Formula  Symmetry  Case  Functional  Result
tetragonal MnCoZn2  P4mm  neutral cobalt vacancy, calculated in a cell of 32 atoms  optPBE-vdW  density of states within about 0.4 eV of the Fermi level 0.774 states/eV per atom; spin polarisation near the Fermi level -12.78 %; net spin moment of the cell 3.376 μB; largest spin moment on one atom 3.223 μB
Cr3Si-type Mo3Si  -  niobium dopant on a silicon site, dopant: Nb, 12.5%  HSE06  density of states within about 0.4 eV of the Fermi level 0.424 states/eV per atom